Computed values

Calculations on the (110) facet of orthorhombic Fr₂Te₃ (francium telluride) (Cmc2₁) (slab thickness = 20.8 Å) with DFT (PBEsol) yield a surface energy γ of 0.16 J/m².
Calculations on the (11-20) surface of Cd2ZnSe3 (P3m1) (4.2 Å film) with PBEsol+D3 (remark: doubtful: it includes the strain energy of another functional's geometry) yield a surface energy γ of 0.42 J/m².
Calculations on the tetragonal Pt-Cu compound PtCu₃ (100) surface (I4/mmm) (slab thickness = 9.3 Å) with rev-vdW-DF2 (remark: doubtful: it includes the strain energy of another functional's geometry) yield a surface energy γ of 1.97 J/m².
Calculations on the monoclinic Ag-Al compound Ag₂Al (100) surface (C2/m) (slab thickness = 14.8 Å) with DFT (r2SCAN) yield a surface energy γ of 1.09 J/m².
With DFT (r2SCAN), we obtain for the rhombohedral ordered In₀.₅Al₀.₅Sb (112̄0) surface (R3m) (slab thickness = 4.5 Å) a surface energy γ of 0.44 J/m².
Calculations on the (001) surface of Y4Ga2N (I4/mmm) (22.3 Å film) with DFT (PBEsol) yield a surface energy γ of 0.77 J/m².
With SevenNet-l3i5 (machine-learned potential), we obtain for the (110) surface of RhPdZnGa (P4mm) (6.4 Å film) a surface energy γ of 1.17 J/m².
With r²SCAN+rVV10, we obtain for the orthorhombic V-Cr compound V₅Cr (100) surface (Cmmm) (slab thickness = 10.4 Å) a surface energy γ of 3.09 J/m².
With HISS, we obtain for the tetragonal Ti-Ru-Zn compound Ti₃RuZn₂ (110) surface (P4/mmm) (slab thickness = 10.9 Å) (remark: doubtful: it includes the strain energy of another functional's geometry) a surface energy γ of 2.29 J/m².
With DFT (PBEsol), we obtain for the (010) facet of monoclinic Hf₂ZrTiN₄ (hafnium zirconium titanium nitride) (C2/m) (slab thickness = 7.9 Å) a surface energy γ of 3.00 J/m².
Calculations on the (100) surface of YZn2Ga2 (I4/mmm) (10.1 Å film) with r²SCAN+D3(BJ)-ATM (remark: doubtful: the cells may differ in a second way, such as a distortion that only some of them made, so their differences needn't come from the stated change) yield a surface energy γ of 1.33 J/m².
With HISS, we obtain for the tetragonal Cu-Al compound CuAl₅ (101) surface (P4/mmm) (slab thickness = 10.9 Å) (remark: doubtful: it includes the strain energy of another functional's geometry) a surface energy γ of 1.18 J/m².
Calculations on the (112̄0) facet of hexagonal SrAuAs (strontium gold arsenide) (P6̄m2) (slab thickness = 8.9 Å) with hybrid DFT (HSE06) (remark: doubtful: it includes the strain energy of another functional's geometry) yield a surface energy γ of 0.76 J/m².
Calculations on the (112̄0) facet of rhombohedral NaRhSe₂ (sodium rhodium selenide) (R3̄m) (slab thickness = 9.4 Å) with PET-OMat-S (machine-learned potential) yield a surface energy γ of 0.73 J/m².
With PET-MAD-S 1.6 (machine-learned potential), we obtain for the (100) surface of RuZn3 (I4/mmm) (3.7 Å film) a surface energy γ of 1.53 J/m².
With PET-OMat-S (machine-learned potential), we obtain for the (100) surface of Ga2AlNP2 (I-4m2) (7.3 Å film) a surface energy γ of 0.75 J/m².
Calculations on the (010) facet of monoclinic Tl₂Se₃ (dithallium triselenide) (C2/c) (slab thickness = 6.3 Å) with WC (remark: doubtful: it includes the strain energy of another functional's geometry) yield a surface energy γ of 0.20 J/m².
With DFT (PBEsol), we obtain for the (010) facet of orthorhombic PdNi₂P (palladium nickel phosphide) (Cmcm) (slab thickness = 8.3 Å) a surface energy γ of 1.85 J/m².
Calculations on the (010) surface of YCuSTe (P21/c) (3.7 Å film) with DFT (r2SCAN) yield a surface energy γ of 0.62 J/m².
With DFT (PBEsol), we obtain for the (11-20) surface of FeCoPt (P-6m2) (4.1 Å film) a surface energy γ of 2.17 J/m².
Calculations on the tetragonal BiSO (100) surface (I4/mmm) (slab thickness = 5.9 Å) with SOGGA (remark: doubtful: it includes the strain energy of another functional's geometry) yield a surface energy γ of 0.76 J/m².
Calculations on the tetragonal Mn-Fe compound MnFe₈ (110) surface (I4/mmm) (slab thickness = 5.9 Å) with MEAM (force field) yield a surface energy γ of 2.34 J/m².
With DFT (PBEsol), we obtain for the monoclinic ordered Cs₀.₄Li₀.₆At (010) surface (C2/m) (slab thickness = 4.8 Å) a surface energy γ of 0.11 J/m².
With hybrid DFT (HSE06), we obtain for the tetragonal Co-Cu-Ga compound Co₄CuGa₅ (110) surface (P4/mmm) (slab thickness = 6.0 Å) (remark: doubtful: it includes the strain energy of another functional's geometry) a surface energy γ of 0.71 J/m².